Relaxed structures from a DFT study of interstitial C near the interface of nitrided SiO2 on 4H-SiC(11-20)

They can include metastable forms and reference structures, such as a clean host or a free molecule. Learned potentials proposed many of the starting structures, and made any amorphous part.

A periodic cell (C69H4N12O60Si107, charge -1, net moment 1 μB), relaxed in r2SCAN:
252
Lattice="10.6618 0 0 0 10.0772 0 0.2082 1.0451 27.3764" pbc="T T T"
Si 2.611 0.233 0.539
C 2.719 2.168 0.526
Si 0.955 2.895 0.628
Si 8.022 0.392 0.733
Si 9.965 5.373 0.667
Si 6.213 7.799 0.73
Si 0.892 7.856 0.697
C 6.32 9.67 0.698
Si 6.271 2.851 0.793
N 0.895 4.648 0.836
Si 4.602 5.304 0.835
N 9.988 7.132 0.808
N 0.99 9.626 0.799
N 7.861 2.143 0.907
N 6.222 4.605 0.91
N 4.619 7.069 0.932
C 3.579 9.748 2.041
C 0.063 2.123 2.124
C 8.969 4.645 2.111
C 7.308 7.138 2.091
C 1.788 7.16 2.13
Si 9.025 7.782 2.131
Si 3.502 7.873 2.058
C 8.985 9.682 2.142
Si 0.09 0.236 2.156
Si 5.373 0.234 2.184
C 5.36 2.114 2.243
Si 3.589 2.733 2.196
Si 8.934 2.757 2.175
C 3.601 4.617 2.241
Si 7.196 5.25 2.211
Si 1.843 5.279 2.196
Si 2.72 0.224 3.698
Si 8.095 0.199 3.73
C 2.698 2.111 3.721
C 8.115 2.08 3.748
Si 0.935 2.755 3.718
C 0.95 4.647 3.74
Si 9.841 5.271 3.721
C 9.847 7.173 3.727
C 3.929 7.532 3.728
Si 6.526 7.72 3.72
Si 0.956 7.778 3.736
C 6.29 9.625 3.719
C 0.949 9.675 3.729
Si 6.333 2.676 3.763
C 6.419 4.501 3.761
Si 4.636 5.086 3.804
C 5.083 6.75 3.901
Si 0.078 0.233 5.281
C 0.074 2.126 5.279
C 5.39 2.093 5.284
Si 3.596 2.718 5.284
Si 8.961 2.742 5.284
C 3.593 4.587 5.294
C 8.972 4.63 5.279
Si 1.833 5.264 5.284
Si 7.187 5.256 5.281
C 1.723 7.156 5.347
C 7.312 7.153 5.318
Si 9.026 7.783 5.308
C 3.576 9.749 5.311
C 8.972 9.668 5.285
Si 5.387 10.272 5.271
Si 3.437 7.877 5.379
Si 2.708 0.268 6.847
C 2.71 2.14 6.849
C 8.054 2.124 6.826
Si 6.272 2.75 6.81
Si 0.944 2.76 6.825
C 0.949 4.638 6.835
C 6.276 4.643 6.82
Si 4.499 5.288 6.777
Si 9.842 5.269 6.822
C 4.473 7.188 6.807
Si 6.281 7.775 6.774
C 0.941 9.684 6.847
C 6.282 9.665 6.811
Si 8.058 10.303 6.811
C 9.837 7.16 6.874
Si 0.912 7.79 6.87
C 7.148 7.165 8.35
Si 5.388 10.311 8.341
C 5.383 2.131 8.354
C 10.709 2.13 8.368
Si 3.609 2.771 8.366
Si 8.934 2.752 8.365
C 8.935 4.639 8.363
C 3.618 4.657 8.357
Si 1.839 5.274 8.358
Si 7.158 5.274 8.351
C 1.842 7.17 8.378
Si 3.614 7.798 8.37
Si 8.923 7.787 8.365
C 3.608 9.689 8.375
C 8.936 9.679 8.367
Si 10.711 10.315 8.376
C 2.712 2.137 9.919
C 8.04 2.131 9.914
Si 0.931 2.753 9.903
Si 6.264 2.759 9.885
C 0.938 4.641 9.901
C 6.272 4.646 9.9
Si 4.499 5.281 9.889
Si 9.822 5.27 9.896
C 4.507 7.177 9.915
C 9.832 7.166 9.9
Si 0.951 7.791 9.899
Si 6.28 7.796 9.881
C 0.944 9.683 9.931
C 6.275 9.684 9.884
Si 2.722 10.317 9.912
Si 8.051 10.314 9.898
C 5.38 2.145 11.425
C 10.702 2.127 11.447
C 8.922 4.637 11.449
C 3.618 4.657 11.437
Si 1.832 5.265 11.427
Si 7.149 5.283 11.431
C 1.845 7.173 11.427
C 7.174 7.18 11.42
Si 3.626 7.798 11.45
Si 8.961 7.796 11.427
C 8.937 9.688 11.447
Si 5.395 10.321 11.41
Si 8.918 2.744 11.459
Si 3.591 2.765 11.454
C 3.608 9.695 11.465
Si 10.715 10.307 11.476
C 2.663 2.143 13.044
C 8.016 2.124 13.044
Si 0.888 2.721 13.01
Si 6.248 2.769 12.976
C 0.929 4.624 12.98
C 6.264 4.659 13.017
Si 4.479 5.289 12.994
Si 9.842 5.281 12.955
C 4.551 7.171 13.022
C 9.886 7.169 12.965
Si 0.993 7.787 12.977
Si 6.316 7.795 12.973
C 6.29 9.691 12.955
Si 2.704 10.336 13.008
Si 8.068 10.296 13.009
C 0.948 9.675 13.085
N 10.572 2.005 14.331
N 5.223 2.142 14.26
N 3.491 4.626 14.316
N 2.011 7.106 14.25
N 7.319 7.138 14.28
Si 1.879 5.369 14.41
Si 8.934 7.816 14.438
N 9.006 9.578 14.355
Si 5.345 10.456 14.368
Si 8.987 2.764 14.536
Si 3.641 2.873 14.465
C 8.995 4.667 14.546
Si 7.239 5.379 14.459
Si 3.587 7.82 14.481
C 3.648 9.686 14.488
Si 10.595 10.33 14.563
H 3.14 10.042 15.394
O 6.345 10.118 15.585
O 0.915 5.153 15.732
H 8.41 2.273 15.808
O 6.461 4.93 15.808
O 9.638 7.109 15.755
Si 9.975 5.497 15.911
O 4.179 7.323 15.916
O 3.146 2.522 15.999
O 0.435 9.905 16.088
O 4.154 4.689 17.131
Si 5.739 5.052 17.226
Si 6.397 10.018 17.163
Si 3.335 3.326 17.408
O 9.534 5.048 17.407
Si 4.64 7.598 17.434
O 5.143 9.12 17.635
O 7.779 9.34 17.587
Si 0.53 9.977 17.716
O 6.414 1.413 17.78
O 5.843 6.566 17.77
O 0.396 1.447 18.141
O 1.899 3.588 18.074
O 6.406 4.002 18.25
O 1.955 9.434 18.258
O 4.219 2.508 18.506
O 3.434 7.34 18.478
O 10.081 9.151 18.578
Si 5.827 2.568 18.714
Si 0.953 2.673 19.015
Si 9.874 5.028 18.984
Si 8.525 9.284 19.011
O 0.43 6.06 19.301
Si 2.745 8.518 19.341
O 10.33 3.548 19.451
O 7.881 8.024 19.791
O 8.618 5.495 19.905
O 8.261 10.591 19.942
O 3.931 9.343 20.058
O 6.302 2.337 20.224
O 1.842 2.183 20.269
O 1.783 7.919 20.499
Si 0.654 6.797 20.732
Si 8.428 6.868 20.768
Si 7.204 1.211 20.962
O 9.896 7.417 21.219
Si 4.555 9.788 21.477
O 6.139 10.156 21.451
Si 2.358 1.864 21.753
O 3.738 1.043 21.861
O 1.026 5.712 21.879
O 7.462 6.625 22.027
O 8.058 1.965 22.114
O 1.155 1.029 22.455
O 4.314 8.573 22.512
O 2.671 3.196 22.623
O 9.686 4.112 22.637
O 7.005 4.219 22.928
Si 8.329 3.277 23.037
Si 0.176 5.163 23.154
Si 6.84 5.795 23.291
O 5.303 6.305 23.544
Si 4.949 7.886 23.83
O 10.162 6.377 23.946
O 6.408 8.528 24.032
Si 1.028 10.877 24.054
Si 2.334 3.427 24.195
O 1.21 4.57 24.231
O 10.146 10.73 24.434
O 1.941 9.623 24.455
O 8.585 2.785 24.562
O 7.69 5.978 24.662
O 1.658 2.09 24.805
O 7.566 10.517 24.994
O 3.615 3.802 25.081
Si 9.099 6.654 25.118
O 4.013 8.245 25.107
O 8.882 8.253 25.059
Si 8.896 1.33 25.194
Si 7.424 8.93 25.202
Si 2.854 9.206 25.727
Si 4.053 4.047 26.624
O 9.556 6.086 26.557
O 6.865 8.395 26.606
O 3.384 10.529 26.561
O 1.867 8.402 26.719
O 9.169 1.312 26.773
O 5.598 3.498 26.828
H 0.404 3.619 26.779
O 4.138 5.669 26.863
H 5.986 11.053 27.182

A periodic cell (C69H4N12O60Si107, charge -1, net moment 1 μB), relaxed in r2SCAN:
252
Lattice="10.6618 0 0 0 10.0772 0 0.2082 1.0451 27.3764" pbc="T T T"
Si 2.615 0.172 0.591
C 2.711 2.131 0.554
Si 8.007 0.371 0.729
Si 0.935 2.871 0.669
Si 4.613 5.279 0.725
Si 9.954 5.386 0.705
Si 6.205 7.813 0.699
Si 0.917 7.878 0.699
C 6.293 9.681 0.694
Si 6.257 2.836 0.769
N 6.216 4.592 0.83
N 0.976 9.628 0.796
N 7.834 2.116 0.89
N 0.88 4.638 0.913
N 4.645 7.034 0.864
N 10.006 7.135 0.905
C 1.953 7.244 2.036
C 10.657 2.041 2.093
C 8.841 4.639 2.053
Si 1.982 5.399 2.068
C 7.182 7.16 2.14
C 3.625 9.685 2.111
Si 0.063 0.171 2.174
Si 5.373 0.27 2.198
C 5.343 2.147 2.242
Si 3.571 2.74 2.196
Si 8.892 2.748 2.153
C 3.653 4.623 2.161
Si 7.12 5.275 2.153
Si 3.67 7.794 2.155
Si 8.961 7.774 2.193
C 8.939 9.665 2.157
Si 2.682 0.183 3.705
Si 8.062 0.227 3.733
C 2.667 2.115 3.723
C 8.052 2.137 3.746
Si 0.828 2.573 3.718
C 6.271 4.662 3.746
Si 9.562 5.214 3.72
Si 4.484 5.277 3.748
C 1.338 5.415 3.736
Si 0.98 7.404 3.734
Si 6.281 7.788 3.728
C 0.922 9.603 3.73
C 6.277 9.684 3.726
Si 6.264 2.77 3.758
C 0.431 4.303 3.755
C 9.738 7.108 3.751
C 4.494 7.184 3.751
Si 5.395 0.249 5.268
C 10.667 2.038 5.314
C 5.379 2.139 5.289
Si 3.589 2.75 5.272
Si 8.915 2.731 5.302
C 3.679 4.629 5.33
C 8.828 4.621 5.335
Si 7.102 5.274 5.316
C 7.141 7.165 5.289
Si 3.646 7.841 5.309
Si 8.925 7.774 5.279
C 3.626 9.714 5.265
C 8.921 9.654 5.282
Si 0.052 10.234 5.271
Si 1.997 5.408 5.385
C 1.917 7.275 5.412
C 2.708 2.133 6.823
C 8.029 2.118 6.846
Si 0.929 2.748 6.791
Si 6.259 2.756 6.83
C 0.95 4.65 6.789
Si 9.824 5.28 6.797
C 9.837 7.173 6.823
Si 6.277 7.799 6.825
C 6.27 9.686 6.82
Si 2.713 10.317 6.81
Si 8.049 10.305 6.82
C 6.263 4.642 6.87
Si 4.518 5.275 6.858
C 4.518 7.174 6.851
Si 0.956 7.828 6.857
C 0.937 9.692 6.855
Si 5.379 10.318 8.349
C 5.367 2.134 8.366
C 10.71 2.143 8.364
Si 3.592 2.76 8.363
Si 8.932 2.757 8.366
C 3.594 4.649 8.378
C 8.947 4.645 8.365
Si 1.816 5.275 8.359
Si 7.173 5.281 8.368
C 1.833 7.169 8.387
C 7.177 7.174 8.361
Si 3.609 7.797 8.368
Si 8.951 7.793 8.355
C 3.602 9.688 8.366
C 8.941 9.683 8.368
Si 10.713 10.328 8.372
C 2.704 2.135 9.92
C 8.038 2.135 9.917
Si 0.925 2.754 9.903
Si 6.26 2.762 9.891
C 0.934 4.641 9.906
C 6.271 4.651 9.908
Si 4.493 5.281 9.901
Si 9.822 5.272 9.9
C 4.508 7.178 9.915
C 9.838 7.168 9.9
Si 0.953 7.794 9.905
Si 6.286 7.799 9.887
C 0.941 9.686 9.933
C 6.274 9.687 9.887
Si 2.717 10.316 9.909
Si 8.052 10.317 9.899
C 5.377 2.147 11.43
C 10.699 2.129 11.449
C 3.616 4.657 11.445
Si 1.83 5.268 11.43
Si 7.148 5.285 11.44
C 1.847 7.175 11.432
C 7.175 7.182 11.425
Si 8.962 7.798 11.427
C 8.936 9.691 11.449
Si 5.394 10.322 11.413
Si 8.915 2.746 11.463
Si 3.588 2.764 11.455
C 8.92 4.64 11.453
Si 3.628 7.799 11.451
C 3.607 9.696 11.462
Si 10.714 10.309 11.478
C 2.661 2.144 13.045
C 8.014 2.125 13.048
Si 0.886 2.721 13.012
Si 6.246 2.771 12.982
C 0.928 4.626 12.983
C 6.262 4.661 13.024
Si 4.477 5.289 13
Si 9.841 5.283 12.959
C 4.551 7.172 13.024
C 9.886 7.17 12.966
Si 0.993 7.788 12.981
Si 6.316 7.797 12.977
C 6.289 9.692 12.958
Si 2.703 10.336 13.007
Si 8.067 10.298 13.011
C 0.948 9.677 13.087
N 10.571 2.006 14.333
N 5.221 2.143 14.264
N 3.488 4.626 14.321
N 2.01 7.107 14.254
N 7.319 7.14 14.284
Si 1.877 5.37 14.414
Si 8.933 7.817 14.44
N 9.005 9.58 14.357
Si 5.344 10.457 14.373
Si 8.986 2.765 14.539
Si 3.638 2.873 14.468
C 8.994 4.668 14.55
Si 7.238 5.38 14.466
Si 3.587 7.821 14.482
C 3.648 9.687 14.489
Si 10.594 10.33 14.565
H 3.137 10.042 15.394
O 6.346 10.121 15.589
O 0.913 5.153 15.736
H 8.409 2.274 15.811
O 6.464 4.932 15.817
O 9.638 7.11 15.756
Si 9.973 5.499 15.915
O 4.184 7.32 15.912
O 3.143 2.52 16.001
O 0.435 9.9 16.089
O 4.154 4.686 17.133
Si 5.737 5.052 17.233
Si 6.394 10.018 17.168
Si 3.334 3.323 17.411
O 9.531 5.051 17.411
Si 4.636 7.597 17.433
O 5.137 9.121 17.632
O 7.773 9.335 17.595
Si 0.526 9.98 17.718
O 6.412 1.412 17.787
O 5.837 6.566 17.778
O 0.382 1.453 18.128
O 1.897 3.587 18.074
O 6.404 4.001 18.258
O 1.953 9.448 18.268
O 4.217 2.506 18.509
O 3.421 7.343 18.466
O 10.078 9.153 18.581
Si 5.825 2.567 18.721
Si 0.947 2.67 19.01
Si 9.873 5.03 18.988
Si 8.521 9.282 19.018
O 0.428 6.063 19.3
Si 2.745 8.521 19.34
O 10.33 3.55 19.453
O 7.882 8.022 19.802
O 8.62 5.495 19.913
O 8.254 10.589 19.949
O 3.944 9.326 20.06
O 6.298 2.333 20.232
O 1.836 2.163 20.256
O 1.783 7.923 20.499
Si 0.657 6.798 20.732
Si 8.432 6.867 20.779
Si 7.201 1.209 20.973
O 9.9 7.417 21.224
Si 4.553 9.773 21.486
O 6.136 10.157 21.467
Si 2.342 1.843 21.743
O 3.721 1.021 21.861
O 1.036 5.712 21.874
O 7.471 6.624 22.043
O 8.062 1.965 22.119
O 1.132 1.014 22.439
O 4.314 8.556 22.519
O 2.651 3.176 22.611
O 9.706 4.104 22.637
O 7.027 4.218 22.948
Si 8.349 3.273 23.044
Si 0.192 5.161 23.152
Si 6.856 5.793 23.311
O 5.314 6.293 23.561
Si 4.942 7.87 23.842
O 10.174 6.371 23.943
O 6.394 8.523 24.049
Si 1.019 10.86 24.039
Si 2.321 3.403 24.184
O 1.234 4.58 24.229
O 1.978 9.635 24.423
O 10.144 10.692 24.434
O 8.619 2.778 24.567
O 7.709 5.982 24.68
O 1.613 2.086 24.794
O 8.898 8.262 25.017
O 7.567 10.523 24.968
O 3.612 3.724 25.074
Si 9.122 6.665 25.119
O 3.996 8.215 25.117
Si 8.906 1.316 25.193
Si 7.443 8.935 25.181
Si 2.831 9.185 25.726
Si 4.03 3.989 26.616
O 9.595 6.133 26.565
O 6.94 8.406 26.609
O 3.374 10.481 26.598
O 1.772 8.4 26.659
O 9.161 1.276 26.775
O 5.577 3.456 26.82
H 0.409 3.663 26.789
O 4.104 5.624 26.796
H 5.96 11.079 27.183

A periodic cell (C69H4N12O60Si107), relaxed in r2SCAN:
252
Lattice="10.6618 0 0 0 10.0772 0 0.2082 1.0451 27.3764" pbc="T T T"
Si 2.638 0.287 0.526
C 2.738 2.211 0.523
Si 0.982 2.945 0.628
Si 8.053 0.43 0.707
Si 10.02 5.422 0.669
Si 6.269 7.833 0.651
C 6.343 9.708 0.669
Si 6.296 2.889 0.761
Si 4.624 5.32 0.805
N 4.665 7.081 0.839
Si 1.021 7.887 0.761
N 1.042 9.653 0.816
N 7.882 2.179 0.892
N 6.249 4.642 0.879
N 0.943 4.698 0.865
N 10.12 7.169 0.862
C 7.373 7.176 2.015
Si 3.653 7.964 2.015
C 3.61 9.811 2.026
Si 0.112 0.271 2.147
C 0.08 2.156 2.115
C 8.988 4.684 2.101
Si 9.087 7.825 2.116
C 9.01 9.729 2.13
Si 5.41 0.304 2.155
C 5.38 2.172 2.217
Si 3.607 2.759 2.192
Si 8.952 2.801 2.157
Si 1.889 5.315 2.233
Si 7.221 5.294 2.171
C 1.956 7.213 2.239
C 3.64 4.654 2.263
C 4.855 7.569 3.291
Si 6.585 7.862 3.571
Si 2.723 0.225 3.68
Si 8.127 0.282 3.715
C 2.708 2.113 3.717
C 8.11 2.165 3.733
Si 6.311 2.745 3.744
Si 0.94 2.765 3.718
C 6.346 4.629 3.736
C 0.958 4.661 3.749
Si 9.845 5.294 3.719
C 9.855 7.197 3.726
C 0.949 9.697 3.729
C 6.354 9.739 3.685
Si 0.973 7.808 3.769
Si 4.533 5.072 3.91
C 4.343 6.793 4.26
C 7.187 7.183 5.221
C 3.598 9.634 5.241
Si 5.402 10.27 5.244
Si 0.068 0.241 5.281
C 0.061 2.135 5.271
C 5.382 2.099 5.266
Si 3.578 2.673 5.308
Si 8.952 2.77 5.286
C 8.948 4.658 5.269
Si 1.805 5.242 5.318
Si 7.164 5.286 5.272
Si 8.965 7.798 5.279
C 8.957 9.688 5.269
C 3.546 4.51 5.376
C 1.698 7.146 5.367
Si 3.423 7.753 5.446
C 2.694 2.073 6.846
C 8.042 2.128 6.816
Si 0.928 2.736 6.832
Si 6.26 2.743 6.808
C 6.261 4.641 6.811
Si 4.47 5.241 6.842
Si 9.808 5.267 6.831
C 9.775 7.16 6.849
Si 6.242 7.778 6.775
C 0.92 9.668 6.839
C 6.264 9.664 6.797
Si 2.7 10.277 6.826
Si 8.045 10.307 6.808
C 0.915 4.622 6.85
C 4.455 7.146 6.89
Si 0.864 7.783 6.878
C 5.367 2.118 8.347
C 7.122 7.158 8.335
Si 5.37 10.298 8.341
C 10.69 2.116 8.368
Si 3.585 2.731 8.376
Si 8.915 2.743 8.37
C 3.583 4.621 8.385
C 8.911 4.631 8.365
Si 1.806 5.257 8.379
Si 7.136 5.266 8.357
C 1.801 7.154 8.383
Si 3.579 7.776 8.415
Si 8.894 7.783 8.368
C 3.591 9.662 8.37
C 8.916 9.673 8.36
Si 10.694 10.303 8.381
C 2.69 2.115 9.924
C 8.02 2.12 9.912
Si 0.909 2.736 9.913
Si 6.244 2.746 9.889
C 0.912 4.625 9.912
C 6.248 4.634 9.898
Si 4.472 5.258 9.914
Si 9.796 5.258 9.906
C 4.48 7.155 9.936
C 9.803 7.155 9.896
Si 0.921 7.776 9.912
Si 6.253 7.782 9.883
C 0.922 9.667 9.931
C 6.253 9.671 9.878
Si 2.699 10.298 9.918
Si 8.031 10.303 9.901
C 5.359 2.131 11.423
C 10.681 2.113 11.45
Si 1.808 5.25 11.441
Si 7.126 5.27 11.437
C 1.82 7.158 11.432
C 7.15 7.167 11.415
Si 8.936 7.784 11.432
C 8.915 9.676 11.445
Si 5.374 10.307 11.413
Si 3.569 2.747 11.466
Si 8.896 2.731 11.466
C 3.593 4.638 11.45
C 8.899 4.625 11.452
Si 3.602 7.782 11.47
C 3.587 9.679 11.465
Si 10.694 10.293 11.483
C 2.642 2.129 13.05
C 7.995 2.111 13.044
Si 0.867 2.707 13.019
Si 6.228 2.756 12.98
C 0.907 4.611 12.987
C 6.242 4.646 13.016
Si 4.457 5.274 13.008
Si 9.82 5.268 12.963
C 4.528 7.157 13.03
C 9.863 7.156 12.964
Si 0.97 7.774 12.986
Si 6.293 7.782 12.977
C 6.269 9.677 12.954
Si 2.683 10.322 13.015
Si 8.046 10.284 13.014
C 0.927 9.662 13.086
N 10.549 1.992 14.331
N 5.202 2.129 14.258
N 3.468 4.612 14.324
N 1.99 7.093 14.254
N 7.299 7.125 14.276
Si 1.858 5.356 14.421
Si 8.912 7.804 14.441
N 8.987 9.566 14.353
Si 5.327 10.443 14.375
Si 8.965 2.752 14.541
Si 3.622 2.859 14.477
C 8.974 4.654 14.549
Si 7.219 5.366 14.461
Si 3.567 7.808 14.493
C 3.63 9.674 14.492
Si 10.575 10.318 14.568
H 3.122 10.032 15.398
O 6.338 10.111 15.582
O 0.893 5.139 15.737
H 8.385 2.258 15.809
O 6.437 4.915 15.802
O 9.618 7.097 15.753
Si 9.954 5.486 15.919
O 4.166 7.31 15.918
O 3.136 2.509 16.011
O 0.425 9.893 16.084
O 4.144 4.681 17.135
Si 5.728 5.044 17.228
Si 6.394 10.013 17.163
Si 3.328 3.318 17.421
O 9.515 5.039 17.412
Si 4.638 7.589 17.435
O 5.142 9.111 17.628
O 7.781 9.345 17.586
Si 0.53 9.973 17.714
O 6.402 1.408 17.777
O 5.842 6.559 17.764
O 0.389 1.444 18.131
O 1.891 3.583 18.081
O 6.404 3.996 18.247
O 1.961 9.436 18.246
O 4.214 2.505 18.519
O 3.433 7.334 18.478
O 10.086 9.141 18.574
Si 5.825 2.565 18.716
Si 0.941 2.665 19.015
Si 9.865 5.022 18.988
Si 8.532 9.288 19.009
O 0.425 6.051 19.297
Si 2.747 8.52 19.333
O 10.319 3.54 19.453
O 7.888 8.032 19.795
O 8.612 5.496 19.909
O 8.282 10.602 19.938
O 3.937 9.343 20.048
O 6.314 2.34 20.223
O 1.825 2.166 20.269
O 1.782 7.925 20.489
Si 0.663 6.796 20.721
Si 8.435 6.872 20.766
Si 7.221 1.217 20.956
O 9.905 7.408 21.222
O 6.162 10.152 21.435
Si 4.576 9.796 21.456
Si 2.381 1.856 21.738
O 3.777 1.064 21.834
O 1.053 5.716 21.871
O 7.475 6.637 22.033
O 8.064 1.979 22.116
O 1.213 0.993 22.466
O 4.323 8.593 22.507
O 2.682 3.194 22.608
O 9.691 4.138 22.612
O 7.015 4.237 22.949
Si 8.341 3.299 23.024
Si 0.196 5.167 23.136
Si 6.864 5.816 23.302
O 5.332 6.335 23.572
Si 4.99 7.922 23.813
O 10.206 6.383 23.948
O 6.455 8.567 23.976
Si 1.065 10.87 24.062
Si 2.35 3.425 24.175
O 1.209 4.549 24.222
O 10.177 10.757 24.424
O 1.936 9.604 24.521
O 8.623 2.825 24.555
O 7.727 6.011 24.67
O 1.708 2.081 24.809
O 8.935 8.291 25.014
O 7.601 10.559 24.972
O 3.626 3.823 25.067
Si 9.14 6.69 25.101
O 4.09 8.307 25.114
Si 7.478 8.968 25.133
Si 8.933 1.368 25.173
Si 2.92 9.237 25.748
O 6.923 8.431 26.544
Si 4.068 4.065 26.6
O 9.598 6.169 26.566
O 3.431 10.586 26.563
O 9.204 1.346 26.758
O 5.616 3.527 26.808
H 0.425 3.7 26.777
O 2.018 8.414 26.811
O 4.136 5.684 26.863
H 6.017 11.097 27.15
